Computed values

- (100) intermetallic MoIrAl surface (Imma), 13.7 Å film: r²SCAN surface energy 1.87 J/m²
- (001) intermetallic HfZrBi surface (Pnma), 14.2 Å film: r²SCAN surface energy 1.44 J/m²
- (10-10) intermetallic LaScNi2Sn2 surface (P-3m1), 11.5 Å film: r²SCAN surface energy 1.65 J/m²
- (001) intermetallic SrCaAg3 surface (Cmcm), 9.3 Å film: HSE (remark: doubtful: it includes the strain energy of another functional's geometry) surface energy 0.65 J/m²
- vanadium ruthenium silicide (V5Ru6Si) (Cmmm), (010) surface, 12.7 Å film: MACE-MPA-0 (machine-learned potential) surface energy 2.29 J/m²
- (100) intermetallic TaAuAl surface (P4/nmm), 8.5 Å film: HSE (remark: doubtful: it includes the strain energy of another functional's geometry) surface energy 2.01 J/m²
- rubidium magnesium chromium fluoride (RbMgCrF6) (P312), (11-20) surface, 10.5 Å film: HSE surface energy 0.63 J/m²
- (110) intermetallic Ni2AgCu5 surface (Pmm2), 8.3 Å film: GGA-PBEsol surface energy 1.62 J/m²
- (100) intermetallic CaMg2Zn9 surface (C2/m), 8.5 Å film: GGA-PBEsol surface energy 1.06 J/m²
- (010) intermetallic LaRh2Zn5 surface (Immm), 11.2 Å film: HSE (remark: doubtful: it includes the strain energy of another functional's geometry) surface energy 1.02 J/m²
- europium iron phosphide (EuFe2P2) (I4/mmm), (101) surface, 10.6 Å film: r²SCAN surface energy 1.24 J/m²
- W5Mo4 (C2/m), (100) surface, 18.9 Å film: GGA-PBEsol surface energy 4.12 J/m²
- (100) intermetallic Ir3Zn surface (I4/mmm), 3.8 Å film: GGA-PBEsol surface energy 2.50 J/m²
- (110) intermetallic AuAgIn surface (I4mm), 4.5 Å film: r²SCAN (remark: doubtful: it includes the strain energy of another functional's geometry) surface energy 0.63 J/m²
- palladium copper arsenide (Pd6CuAs) (I4/mmm), (100) surface, 6.1 Å film: HSE (remark: doubtful: it includes the strain energy of another functional's geometry) surface energy 1.24 J/m²
- (100) rutile-type iridium dioxide surface, 9.0 Å film: GGA-PBEsol surface energy 2.27 J/m²